Computed values

- IrCuIn4 (#69): HISS DOS within ~0.4 eV of EF 0.387 states/eV per atom
- Ge7C (Pmm2): BEEF-vdW DOS within ~0.4 eV of EF 0.075 states/eV per atom
- La8Al2Sb2SeS3 (C2/m): GGA-PBEsol DOS within ~0.4 eV of EF 0.614 states/eV per atom, enthalpy of mixing ΔH_mix from the P2/m end members La4AlSbSe2 and La4AlSbS2 2.171 meV per atom
- CaF2-type CoSi2, W atom occupying a Si lattice site, substitution level 1/16: DFT-LDA DOS within ~0.4 eV of EF 0.357 states/eV per atom
- C15 NbCo2 (#227), Sb atom occupying a Co lattice site, doped with 6.25% antimony: DFT-LDA DOS within ~0.4 eV of EF 1.468 states/eV per atom
- Ni9Ge2As (#123): DFT-LDA DOS within ~0.4 eV of EF 0.638 states/eV per atom
- CaAg2GaS4 (I-42m), Te substituting for S, 1 in 16: DFT-LDA DOS within ~0.4 eV of EF 0.227 states/eV per atom
- Ba2SnBiO6 (#225), Zr atom occupying a Sn lattice site, substitution level 1/4: r2SCAN-L DOS within ~0.4 eV of EF 0.152 states/eV per atom
- infinite-layer SrCuO2 (P4/mmm): SCAN+rVV10 DOS within ~0.4 eV of EF 0.179 states/eV per atom
- Ga8As3Sb5 (P1), Sn substituting for Sb (site 5 of 5), 1 in 10: r²SCAN DOS within ~0.4 eV of EF 0.117 states/eV per atom
- Fe8Al3 (#166): r²SCAN DOS within ~0.4 eV of EF 0.613 states/eV per atom, degree of spin polarisation around EF -40.47 %, maximum local spin moment 2.522 μB
- Ta2CrB2 (#127), Ga atom occupying a B lattice site, substitution level 1/12: HISS DOS within ~0.4 eV of EF 0.161 states/eV per atom
- Ag5In3 (P3m1): GGA-PBEsol DOS within ~0.4 eV of EF 0.326 states/eV per atom
- Ca3HfPd4 (#123), Zr atom occupying a Hf lattice site, substitution level 1/4: HSE (remark: doubtful) DOS within ~0.4 eV of EF 0.411 states/eV per atom
- HfNbZn2 (#123), Ti atom occupying a Hf lattice site, substitution level 1/8: r2SCAN+SOC DOS within ~0.4 eV of EF 0.577 states/eV per atom
- SrAg3Ga2 (#191), neutral Sr vacancy, 36 atoms/cell: WC DOS within ~0.4 eV of EF 0.420 states/eV per atom
- GeSiC (#8): GGA-PBEsol DOS within ~0.4 eV of EF 0.193 states/eV per atom
- fcc Cu, substitutional Be, doped with 3.7% beryllium: SOGGA (remark: doubtful) DOS within ~0.4 eV of EF 0.274 states/eV per atom
- Ba2Pt6BGe (#166): HSE DOS within ~0.4 eV of EF 0.223 states/eV per atom
- MnFeSi2 (#225), Ni atom occupying a Mn lattice site, substitution level 1/8: HSE DOS within ~0.4 eV of EF 0.217 states/eV per atom
- Ti2C (I41/amd): vdW-DF-cx DOS within ~0.4 eV of EF 0.539 states/eV per atom
- Fr2RbSb (#194), Bi atom occupying a Sb lattice site, substitution level 1/8: GGA-PBEsol DOS within ~0.4 eV of EF 0.690 states/eV per atom
- NbW2MoB4 (Amm2), neutral W vacancy, 24-atom cell: r²SCAN (remark: doubtful: the average over energy may be far from the value at the Fermi level itself, and can even change the other way) DOS within ~0.4 eV of EF 0.332 states/eV per atom
- A15 V3Sb (#223), Bi atom occupying a Sb lattice site, substitution level 1/8: MS0 DOS within ~0.4 eV of EF 0.606 states/eV per atom